Calculated properties

When an O atom (of a hydroxyl; neighbours Zn at 2.02 Å (which has 4 O), Zn at 2.16 Å (5 O), In at 2.31 Å (3 O); H at 0.966 Å; 0.97 Å from the defect) at interstitial H (charge -1; as a hydroxyl; nearest metals Zn at 2.6 Å, Zn at 2.6 Å, In at 2.7 Å, Ga at 2.8 Å and Ga at 3.1 Å) in low-density amorphous InGaZnO$_4$ (4.75 g/cm³) is calculated with r2SCAN ΔSCF (remark: a learned potential made the glass; metals trap two of the electrons, and in HSE06 such forms are almost never as stable as charge +1; without the cell's charged background, about 0.2 eV higher per unit of positive charge), the O 1s chemical shift in binding energy, referenced to the average of all O sites in the defect-free film is 1.12 eV.